Relaxed structures from a DFT study of these cases, among others:
- the removal of one surface atom as Cu(g) on bare Cu(111)
- the reaction HI(g) → I(surface) + 1/2 H2(g) on initially bare Cu(111), after adsorbing 1.5 I per nm²
- the removal of one surface atom as CuI(g) on initially bare Cu(111), after adsorbing 1.5 I per nm²
- the reaction 1/2 I2(g) → I(surface) on initially bare Cu(111), after adsorbing 1.5 I per nm²
- the reaction I(g) → I(surface) on initially bare Cu(111), after adsorbing 1.5 I per nm²
- the removal of one surface atom as Cu(g) on initially bare Cu(111), after adsorbing 1.5 I per nm²
- the removal of one surface atom as CuI2(g) on initially bare Cu(111), after adsorbing 4.6 I per nm²
- the removal of one surface atom as CuI(g) on initially bare Cu(111), after adsorbing 4.6 I per nm²

They can include metastable forms and reference structures, such as a clean host or a free molecule. Learned potentials proposed many of the starting structures, and made any amorphous part.

The surface at one coverage (Cu60I6), relaxed in r2SCAN+rVV10 with the first 24 atoms held:
66
Lattice="8.7209 0 0 -4.3605 7.5525 0 0 0 28" pbc="T T F"
Cu 2.907 0 2
Cu 7.267 0 2
Cu 0.727 1.259 2
Cu 5.087 1.259 2
Cu -1.454 2.518 2
Cu 2.907 2.518 2
Cu 0.727 3.776 2
Cu 5.087 3.776 2
Cu -1.454 5.035 2
Cu 2.907 5.035 2
Cu -3.634 6.294 2
Cu 0.727 6.294 2
Cu 1.454 0 4.056
Cu 5.814 0 4.056
Cu -0.727 1.259 4.056
Cu 3.634 1.259 4.056
Cu 1.453 2.518 4.056
Cu 5.814 2.518 4.056
Cu -0.727 3.776 4.056
Cu 3.634 3.776 4.056
Cu -2.907 5.035 4.056
Cu 1.453 5.035 4.056
Cu -0.727 6.294 4.056
Cu 3.634 6.294 4.056
Cu 8.717 0.001 6.103
Cu 2.175 1.256 6.108
Cu 6.526 1.251 6.098
Cu -0.004 2.517 6.123
Cu 4.358 2.514 6.111
Cu 2.184 3.78 6.103
Cu 6.535 3.766 6.088
Cu -0.001 5.025 6.091
Cu 4.357 5.037 6.095
Cu -2.185 6.29 6.122
Cu 2.18 6.294 6.126
Cu -0.003 7.538 6.092
Cu 5.08 3.78 8.143
Cu -1.457 5.014 8.133
Cu 2.883 0.007 8.169
Cu 7.279 0.014 8.174
Cu 5.057 1.23 8.163
Cu 0.742 1.254 8.184
Cu 2.878 2.509 8.167
Cu 7.248 2.498 8.152
Cu 0.749 3.757 8.179
Cu 2.914 5.025 8.183
Cu -3.649 6.321 8.174
Cu 0.709 6.27 8.156
Cu -0.755 3.796 10.138
Cu 5.794 5.016 10.143
Cu 5.803 0.004 10.181
Cu 3.576 1.219 10.188
Cu -0.721 1.254 10.182
Cu 5.815 2.506 10.172
Cu 3.607 3.773 10.171
Cu 1.429 4.988 10.206
Cu -0.72 6.288 10.152
Cu 3.668 6.3 10.216
I -2.452 6.654 12.068
I 0.244 2.627 12.169
I 4.349 2.534 12.344
I 2.116 6.326 12.387
Cu -0.913 2.214 14.395
Cu -3.075 5.946 14.458
I -0.068 0.172 15.553
I 6.378 3.864 15.573

The surface at one coverage (Cu60I9, net moment 0.8 μB), relaxed in r2SCAN+rVV10 with the first 24 atoms held:
69
Lattice="8.7209 0 0 -4.3605 7.5525 0 0 0 28" pbc="T T F"
Cu 2.907 0 2
Cu 7.267 0 2
Cu 0.727 1.259 2
Cu 5.087 1.259 2
Cu -1.454 2.518 2
Cu 2.907 2.518 2
Cu 0.727 3.776 2
Cu 5.087 3.776 2
Cu -1.454 5.035 2
Cu 2.907 5.035 2
Cu -3.634 6.294 2
Cu 0.727 6.294 2
Cu 1.454 0 4.056
Cu 5.814 0 4.056
Cu -0.727 1.259 4.056
Cu 3.634 1.259 4.056
Cu 1.453 2.518 4.056
Cu 5.814 2.518 4.056
Cu -0.727 3.776 4.056
Cu 3.634 3.776 4.056
Cu -2.907 5.035 4.056
Cu 1.453 5.035 4.056
Cu -0.727 6.294 4.056
Cu 3.634 6.294 4.056
Cu 4.356 0.002 6.105
Cu 6.537 1.247 6.11
Cu 2.171 1.258 6.094
Cu -0.009 2.505 6.106
Cu 4.363 2.511 6.108
Cu 2.19 3.778 6.109
Cu 6.529 3.762 6.103
Cu -0.003 5.035 6.089
Cu 4.36 5.032 6.1
Cu -2.195 6.297 6.12
Cu 2.184 6.293 6.123
Cu 4.357 7.548 6.106
Cu 2.899 2.51 8.147
Cu 0.74 3.742 8.101
Cu -1.494 5.021 8.104
Cu 0.727 6.313 8.124
Cu 2.896 0.004 8.16
Cu 5.087 1.243 8.198
Cu 0.711 1.254 8.185
Cu 7.246 2.503 8.158
Cu 5.08 3.766 8.187
Cu 2.914 5.038 8.195
Cu 5.063 6.284 8.192
Cu 2.915 7.544 8.202
Cu 1.427 0.062 10.179
Cu 3.617 1.251 10.18
Cu 7.965 1.273 10.227
Cu 5.807 2.482 10.245
Cu 1.428 2.558 10.211
Cu 3.673 3.8 10.187
Cu -2.881 5.014 10.21
Cu 1.427 7.506 10.23
I -0.004 4.974 10.273
Cu 3.651 6.292 10.309
I -1.391 2.591 12.394
I 3.013 2.578 12.352
I -2.791 6.384 12.384
I 2.094 6.48 12.53
Cu 7.004 0.779 14.307
I 0.436 0.854 15.642
I 4.851 0.968 15.645
Cu 4.923 3.454 15.8
Cu 4.844 5.911 15.778
I -1.64 4.744 15.896
I 2.695 4.603 15.99
